DFT-LDA run on In4Ga2As3Sb3 (Pm), neutral Sb-on-As antisite (site 3 of 3), 24-atom cell finished: electronic DOS in a window of about ±0.4 eV centered on the Fermi energy = 0.079 states/eV per atom
hybrid DFT (HSE06) run on MoPtPdNi (P4mm, #99) finished: electronic DOS in a window of about ±0.4 eV centered on the Fermi energy = 0.539 states/eV per atom
DFT (r2SCAN) run on Ba3Sc2TaO9 (P-3m1), neutral Sc vacancy, 30-atom cell finished: electronic DOS in a window of about ±0.4 eV centered on the Fermi energy = 0.868 states/eV per atom
hybrid DFT (HSE06) run on Nb4WMo5 (P4/mmm), (110) surface, 6.8 Å film finished: electronic DOS in a window of about ±0.2 eV centered on the Fermi energy = 0.921 states/eV per atom
hybrid DFT (HSE06) run on silver carbonate (P2₁/m, #11), substitutional Ru on the Ag site (Ru_Ag), 1-in-12 replacement finished: calculated energy gap between occupied and unoccupied states = 1.200 eV, cell spin magnetic moment = 3 μ_B
DFT (r2SCAN) run on fluorite-type cobalt disilicide, substitutional In on the Co site (In_Co), 1-in-16 replacement finished: unit-cell parameter a = 5.371 Å, avg. dopant–NN distance (8 neighbors) = 2.625 Å, volume change per atom = 3.176 %
DFT (PBEsol) run on SrInAlGe₂ (P3m1, #156), (112̄0) facet, slab thickness = 8.7 Å finished: ionization potential = 3.6 eV
DFT (r2SCAN) run on Ni₂ZrGe₂ (P4/nmm, #129), substitutional Si on the Ge site (Si_Ge) (5-fold site), 1-in-16 replacement finished: unit-cell parameter a = 3.829 Å, lattice parameter c = 9.908 Å, avg. dopant–NN distance (5 neighbors) = 2.263 Å, volume change per atom = -0.432 %